Computed values

DFT (PBE) run on Al2O6ScY (P4/mmm, no. 123) finished: atomic volume = 10.0 A^3/atom
PET-OMAD-S (machine-learned potential) run on hexagonal boron nitride (remark: doubtful: it includes the strain energy of another functional's geometry) finished: E_f = -1.35 eV/atom [lab value: formation enthalpy = -254.4 kJ/mol (hexagonal, 298 K)]
DFT (LDA) run on GeNiPdSi (Pm, no. 6) finished: mass density = 8.191 g/cc, average distance from each atom to its closest neighbor = 2.334 angstrom, cell length a = 5.408 angstrom, b = 3.396 angstrom, lattice parameter c = 5.869 angstrom, β (conventional cell) = 90.44 degrees
DFT (PBEsol) run on 6H-zinc selenide, initialized in the P63mc phase finished: mass density = 5.346 g/cc, average distance from each atom to its closest neighbor = 2.441 angstrom, cell length a = 3.985 angstrom, lattice parameter c = 19.56 angstrom, d_min(Zn–any atom) = 2.440 angstrom [lab value: ZnSe (F-43m): density = 5.26 g/cm³ (300 K)]
PET-OMat-S (machine-learned potential) run on ordered W0.75Mo0.25O3 (I4mm, no. 107), under uniaxial strain of +1.6% in the [001] direction finished: atomic volume = 14.5 A^3/atom
DFT (PBEsol) run on CHfN3Zr3 (R3m, no. 160) finished: atomic volume = 11.9 A^3/atom
PET-OMAD-S (machine-learned potential) run on ordered Hf0.5Zr0.5GeO4 (P2, no. 3), sheared by +3.38% between the [010] and [001] axes finished: strain energy per atom = 1.792 meV/atom, τ = 1.506 GPa
MACE-MPA-0 (machine-learned potential) run on AlN3Zr4 (P6_3/mmc, no. 194) finished: B0 = 174 GPa
DFT (r2SCAN) run on Hf3N8Si3 (R3, no. 146) finished: atomic volume = 11.6 A^3/atom
DFT (r2SCAN) run on Ag2AuSn (F-43m, no. 216) finished: atomic volume = 19.1 A^3/atom
MACE-MPA-0 (machine-learned potential) run on GeNbCSn (P3m1) finished: E_f = 0.56 eV/atom
DFT (r2SCAN) run on indium (I4_1/amd, no. 141) (remark: without LO-TO splitting) finished: top zone-centre optical mode = 113 cm-1
PET-OMat-S+D3(BJ) (machine-learned potential) run on ordered W0.25Mo0.75S2 (Imm2, no. 44), under uniaxial strain of +1.5% in the [100] direction finished: atomic volume = 17.7 A^3/atom
DFT (PBEsol) run on FeCoNi2 (Pmma), +1.6% biaxial strain in the (001) plane finished: cell length a = 4.998 angstrom, b = 3.531 angstrom, lattice parameter c = 4.888 angstrom, mass density = 8.939 g/cc, average distance from each atom to its closest neighbor = 2.438 angstrom, shortest Co nearest-neighbour distance = 2.444 angstrom
MACE-MPA-0 (machine-learned potential) run on WCr3O8 (Pm), -1% biaxial strain in the (001) plane finished: atomic volume = 11.3 A^3/atom
DFT (PBEsol) run on ordered Hf0.5Zr0.5Se2, isolated sheet, +2.4% in-plane uniaxial strain perpendicular to the shortest lattice vector finished: transverse in-plane strain ε_trans = -0.414 %